{"compound": "CaCu5", "space_group": "P6/mmm", "method": "r2SCAN meta-GGA", "plasma frequency [eV]": 6.5, "rms Fermi velocity [×10⁶ m/s]": 0.81, "total DOS at the Fermi level (both spins) [per eV per atom]": 0.37, "electron–phonon mass-enhancement parameter λ": 0.21, "transport electron-phonon coupling constant": 0.22, "phonon energy ħω where cumulative λtr(ω) reaches λtr/2 [meV]": 14}
{"compound": "BaGd2O4", "space_group": "Fd-3m", "system": "absolute temperature 300 K", "method": "r2SCAN meta-GGA", "third-order force as a percentage of the second-order force for classical thermal displacements": 16, "four-phonon scattering as a percentage of all scattering of heat-carrying phonons": 3, "percentage of lattice thermal conductivity from wave-like tunnelling": 5}
{"compound": "Tl4Ce3YS8", "space_group": "R-3m", "system": "absolute temperature 300 K", "method": "r²SCAN+rVV10", "frequency at which the normalised accumulated lattice thermal conductivity reaches 50% [1/cm]": 47, "frequency at which the normalised accumulated lattice thermal conductivity reaches 90% [1/cm]": 142}
{"compound": "GeB4O7", "space_group": "Pmn2_1", "method": "r2SCAN meta-GGA", "average phonon frequency of the Ge atoms [1/cm]": 161, "average phonon frequency of the B atoms [1/cm]": 840, "average phonon frequency of the O atoms [1/cm]": 603}
{"compound": "Cs2LiVS4", "space_group": "Fddd", "system": "absolute temperature 300 K", "method": "r²SCAN+rVV10", "median mean free path Λ of thermal energy carriers [nm]": 3.9, "median velocity of the phonons responsible for heat conduction [km/s]": 1.4, "median phonon lifetime (heat-carrying modes) [ps]": 3.4}
{"compound": "Ag2NiScF7", "space_group": "Imm2", "method": "r²SCAN+U and HSE06", "frequency of the most intense IR-active phonon [1/cm]": 484, "IIR of the strongest band [km/mol]": 553, "total infrared intensity [km/mol]": 3104, "ωLO,max [1/cm]": 593}
{"compound": "Cu3MgFe2O8", "space_group": "R-3m", "method": "r²SCAN+U", "root-mean-square displacement of copper along the c axis at 298 K [Å]": 0.066, "square root of the mean-square displacement (MSD) of Cu along an axis normal to c at 298 K [Å]": 0.065, "root-mean-square displacement of magnesium along the c axis at 298 K [Å]": 0.066, "square root of the mean-square displacement (MSD) of Mg along an axis normal to c at 298 K [Å]": 0.075, "root-mean-square displacement of iron along the c axis at 298 K [Å]": 0.067, "square root of the mean-square displacement (MSD) of Fe along an axis normal to c at 298 K [Å]": 0.068}
{"compound": "Ba3SrY2Sb2O12", "space_group": "R3", "system": "holes", "method": "r²SCAN with spin–orbit coupling", "Seebeck coefficient at 300 K and a carrier concentration of 1e+18 cm⁻³ [μV K⁻¹]": 756, "Seebeck coefficient at 300 K and a carrier concentration of 1e+19 cm⁻³ [μV K⁻¹]": 558, "Seebeck coefficient at 300 K and a carrier concentration of 1e+20 cm⁻³ [μV K⁻¹]": 359, "Seebeck coefficient at 300 K and a carrier concentration of 1e+21 cm⁻³ [μV K⁻¹]": 159}
{"compound": "Ba3TiSn2O9", "space_group": "P-3m1", "system": "at 300 K", "method": "r2SCAN meta-GGA", "upper cut-off frequency enclosing 50% of the integrated spectral thermal conductivity κ(ω) for 100 nm grains [1/cm]": 91, "upper cut-off frequency enclosing 90% of the integrated spectral thermal conductivity κ(ω) for 100 nm grains [1/cm]": 266}
{"compound": "CuGa5Te8", "space_group": "P-42m", "system": "at 600 K", "method": "r²SCAN+rVV10", "single-grain lattice thermal conductivity κl (a axis, 100 nm grain) [W/m·K]": 1.8, "κL along b in a single 100 nm grain [W/m·K]": 1.8, "κL along c in a single 100 nm grain [W/m·K]": 1.2}
{"compound": "trirutile LiFe2F6", "space_group": "P4_2nm", "method": "r²SCAN+U", "square root of the per-axis mean-square displacement (MSD) of Li at 0 K [Å]": 0.090, "square root of the per-axis mean-square displacement (MSD) of Fe at 0 K [Å]": 0.042, "square root of the per-axis mean-square displacement (MSD) of F at 0 K [Å]": 0.063}
{"compound": "Zr3Pd4Bi2Sb2", "space_group": "I-42m", "method": "r2SCAN meta-GGA", "frequency of the most intense IR-active phonon [1/cm]": 190, "IIR of the strongest band [km/mol]": 515, "total infrared intensity [km/mol]": 1582, "ωLO,max [1/cm]": 213}
{"compound": "Na5MoO4N", "space_group": "Cmcm", "method": "r2SCAN meta-GGA", "remark": "has imaginary modes", "high-frequency dielectric constant ε∞": 3.09, "real part of the refractive index": 1.76, "Δn": 0.014, "reflectance R (hν < Eg)": 0.076, "electronic dipole polarizability [Å³ per formula unit]": 14.7, "ωLO,max [1/cm]": 987}
{"compound": "CdAl4P4Se", "space_group": "R3m", "method": "r2SCAN meta-GGA", "longitudinal e_max [C/m²]": 0.13, "maximum longitudinal piezoelectric coefficient d33* [pC/N]": 1.0, "largest shear component of the piezoelectric strain tensor [pC/N]": 1.3, "abs(dh) [pC/N]": 0.2, "maximum longitudinal piezoelectric voltage coefficient g33* [mV m/N]": 11.1, "largest squared electromechanical coupling coefficient for thickness vibration [%]": 0.1}
{"compound": "GaAlO3", "space_group": "R32", "system": "absolute temperature 300 K", "method": "r2SCAN meta-GGA", "third-order force as a percentage of the second-order force for classical thermal displacements": 12, "four-phonon scattering as a percentage of all scattering of heat-carrying phonons": 3, "percentage of lattice thermal conductivity from wave-like tunnelling": 3}
{"compound": "Ag2CuAsSe4", "space_group": "I-4", "system": "electrons", "method": "HSE06 with spin–orbit coupling", "Seebeck coefficient at 900 K and a carrier concentration of 1e+18 cm⁻³ [μV K⁻¹]": -175, "Seebeck coefficient at 900 K and a carrier concentration of 1e+19 cm⁻³ [μV K⁻¹]": -254, "Seebeck coefficient at 900 K and a carrier concentration of 1e+20 cm⁻³ [μV K⁻¹]": -170, "Seebeck coefficient at 900 K and a carrier concentration of 1e+21 cm⁻³ [μV K⁻¹]": -83}